First-principles data

* WGeSn (space group No. 12): PET-OMAD-S (machine-learned potential) heat of formation 0.19 eV per atom
* BiSbSeS2 (space group R3m): PET-OMat-S+D3(BJ) (machine-learned potential) elastic constant C44 19.58 GPa, highest Γ-point phonon frequency of the simulation cell 256.9 1/cm, excess enthalpy over a mechanical mixture of R3m BiSbS3 and R3m BiSbSe3 -9.888 meV per atom
* Hf2S3Se (space group No. 156), v(S)^{×} defect (site 2 of 3), 24-atom cell: PBEsol (remark: doubtful: the moment doesn't fit the electron count, so bands are partly filled on this k-mesh) M_tot per cell 1.137 Bohr magnetons, largest local spin magnetic moment μ_spin 0.089 Bohr magnetons
* In5BN6 (space group No. 8), N(i)^{×} defect, 36-atom cell, from the pure elements: r2SCAN+D4 formation energy E_f 2.06 eV
* InGa2AlO6 (space group Cm), neutral O vacancy (next to 2 Al), 30-atom cell: PBE+D3 theoretical largest energy gap near the Fermi level 2.070 eV, theoretical E_LUMO − E_HOMO 2.070 eV
* rutile tin dioxide (space group No. 136), v(Sn)^{×} defect, 24-atom cell, O-rich: LDA formation energy E_f 6.80 eV
* WMoTe4 (space group No. 12), 2D sheet, 1 layer: PBE+D3(BJ) E_vac − E_CBM 3.58 eV
* InGa3AlSb5 (space group No. 8), Te(Sb) defect (next to 1 Ga and 3 In), 1 in 15: PBE a-axis length 7.784 angstrom, b 4.478 angstrom, mean distance between the dopant and its 4 nearest neighbours 2.888 angstrom, relative change in volume per atom 0.824 %